Crystal & Space group & Theory & Formation energy [eV per atom] \\
\hline
Fe5Co & C2/m & r2SCAN meta-GGA & -0.09 \\